{"compound": "reaction SiCl3N(CH3)2* → N(CH3)2* + SiCl3* on Si/Ti-terminated C54-TiSi2(131) (axes a < b < c)", "method": "RPBE//rev-vdW-DF2", "remark": "only an estimate, as no saddle converged; further bonds break past the saddle; the reactant is unbound in this method, so this means little", "ETS − EIS, with the adsorbed reactant as initial state [eV]": 0.84}
{"compound": "cubic yttrium oxide", "space_group": "Ia-3, cubic", "system": "ruthenium substituting for yttrium, on the 8a site with 6 O neighbours at a mean 2.28 Å", "method": "DD-RSH-CAM", "remark": "less sure for a partly filled d or f shell; a charge may not be stable; an unsure finite-size correction; the carriers may be the host's own; the host's gap may be too wide", "transition level (4-/5-) above Ev [eV]": 7.04, "transition level (4-/5-) below Ec [eV]": 0.04}
{"compound": "the 180° domain wall on (10-10) in wurtzite Al0.833Sc0.167N", "system": "the zigzag inversion boundary IDB*, one random arrangement of 216 sites", "method": "r2SCAN on r2SCAN+rVV10 geometries", "remark": "not checked against measurements", "domain wall energy per unit area [mJ/m²]": 198, "mean DW migration barrier, planar wall, per step [mJ/m²]": 467}
{"compound": "polar orthorhombic (Pca21) Hf0.5Zr0.5O2 with In on 12.5% of the cation sites and Ta on 12.5% of the cation sites", "system": "stress-free, one quasi-random Hf12Zr12In4Ta4O64 cell, single domain, axis 1 the long one and 3 along the polarization as counted from fluorite", "method": "r²SCAN", "remark": "not checked against measurements", "piezoelectric stress coefficient e33 [C m⁻²]": -1.66, "piezoelectric stress coefficient e31 [C m⁻²]": -2.84, "piezoelectric stress coefficient e32 [C m⁻²]": -1.79, "piezoelectric stress coefficient e15 [C m⁻²]": -0.44, "piezoelectric stress coefficient e24 [C m⁻²]": 0.60}
{"compound": "low-density non-crystalline InGaZnO4 (mass density 5.53 g/cm³)", "system": "In atom (neighbours O at 2.10, 2.12, 2.14 and 2.23 Å; H at 1.81 Å; nearest metal Ga at 3.16 Å; 1.81 Å from the defect) at interstitial H (charge -1; as H on metal; nearest metals In at 1.8 Å, In at 2.1 Å, Zn at 2.9 Å, In at 3.4 Å and In at 3.5 Å)", "method": "HSE06 ΔSCF on r2SCAN geometries", "remark": "not checked against measurements; a learned potential made the glass; usually not the lowest form at this charge; without the cell's charged background, about 0.2 eV higher per unit of positive charge", "EB(In 3d) − ⟨EB(In 3d, defect-free film)⟩ [eV]": -0.09}
{"compound": "NiSi(111) slab with one Pd atom substituted at the Ni site 0.5 Å below its Ni/Si-terminated surface", "system": "axes b < a < c", "method": "rev-vdW-DF2", "vertical offset of Pd above the highest atoms of the clean substrate [Å]": -0.35, "displacement Δr of Pd from its nominal lattice site [Å]": 0.19, "distance from the palladium atom to its nearest silicon neighbor [Å]": 2.41, "distance from the palladium atom to its nearest nickel neighbor [Å]": 2.68, "net Bader charge of Pd [e]": -0.69, "largest host-lattice atomic displacement u_max [Å]": 0.27}
{"compound": "gaseous CH3CF2CF2", "method": "ωB97M-V//ωB97X-D3(BJ)", "remark": "not checked against measurements", "EA (adiabatic, anion made up of loosely associated fragments) [eV]": 1.53}
{"compound": "reaction Mo(acac)2* + O* → Mo(acac)* + CH3C(O)2CHC(CH3)O* on Mo(321)", "system": "acac: acetylacetonate", "method": "RPBE//rev-vdW-DF2", "remark": "this method puts whole depositions too far uphill", "ΔrE for separately adsorbed species [eV]": -0.07}
{"compound": "otherwise H-covered Si(001)-2×1 with rebonded SB steps", "system": "reaction BH3(g) → BH2* + H* (dissociative adsorption) at two neighbouring rebonded atoms at a step's foot (bare Si and bare Si), 4.73 nm² cell", "method": "RPBE//r2SCAN+rVV10", "remark": "not checked against measurements", "product energy referenced to the separated reactants [eV]": -2.00}
{"compound": "chlorinated monoclinic HfO2(-111), with 2.3 terminal Cl and 6.9 bridging Cl per nm²", "system": "surface O atom (bonded to 3 Hf; 2.8 Å below the surface's top heavy atom; one of 9 alike)", "method": "HSE06 ΔSCF on r2SCAN+rVV10 geometries", "remark": "its lab check passed, but had no case like this", "O 1s core ionization energy (vacuum-level reference, calibrated using one measured peak) [eV]": 536.72, "O 1s core-level shift with respect to the substrate line [eV]": -0.33}
{"compound": "the gas-phase dissociative ionization e⁻ + Hf(SiMe3)(OMe)3 → Hf(OMe)3 + SiMe3⁺ + 2 e⁻", "method": "ωB97M-V//ωB97X-D3(BJ)", "remark": "not checked against measurements", "Eth (thermochemical, 0 K) [eV]": 8.93}
{"compound": "α-quartz silica", "space_group": "P3_221, trigonal", "system": "fluorine interstitial paired with nitrogen substituting for oxygen, charge 0, C1 symmetry, atom: the defect's F, with 1 N, 7 O and 4 Si as neighbours", "method": "r²SCAN", "ωE (stiffest axis, all other atoms clamped) [1/cm]": 682, "Einstein wavenumber along the intermediate principal axis (all other atoms fixed) [1/cm]": 243, "lowest principal Einstein frequency of the atom with the rest of the lattice held fixed [1/cm]": 165}
{"compound": "gas-phase dissociative electron attachment e⁻ + Zr(OtBu)4 → Zr(OtBu)3 + OtBu⁻", "method": "r2SCAN-D4//ωB97X-D3(BJ)", "remark": "not checked against measurements", "Eth (thermochemical, 0 K) [eV]": 3.08}
{"compound": "a free-standing (-201) film of 6 cation layers cut from β (C2/m) Ga2O3", "system": "indexed on a 12.2 × 3.0 × 5.8 Å cell, 2×1 cell, with 2 NH3 taken up on each face per 45 Å² cell", "method": "r2SCAN+rVV10", "remark": "not checked against measurements; sensitive to the arrangement of H; the k-mesh can miss a band edge", "depth of the bulk conduction band minimum below the mean vacuum level of the two faces [eV]": 1.67}
{"compound": "a-SiOCN containing 11 at.% H (Si40O40N18C10H14 cell)", "system": "reaction Si-O + H2 → Si-H + H-O of one molecule with one Si-O bond, at one 1.62 Å bond picked as typical, with the attacked Si bonded to 3 O and 1 N, and the leaving O to 2 Si at an angle of 120° to the bond", "method": "r2SCAN+rVV10", "remark": "the glass is a bond-switching model", "zero-point energy correction to the pre-reaction complex energy (relative to the free gas and the empty glass) [eV]": 0.06}
{"compound": "hydrogenated amorphous silicon, with 10% H (modelled as H12Si108)", "system": "reaction Si-H + H2O → Si-OH + H2 of one molecule with one Si-H bond, at one 1.5 Å bond picked for a low transition state, with the attacked Si bonded to H at 1.50, Si at 2.32, Si at 2.37 and Si at 2.38 Å, and the leaving H to 1 Si", "method": "rev-vdW-DF2 on r2SCAN+rVV10 geometries", "remark": "not checked against measurements; a learned potential made the glass; other bonds change too; some cells of the glass have a lower form", "insertion energy of the intact molecule from the gas phase to a site beside the bond in the empty glass [eV]": -0.59}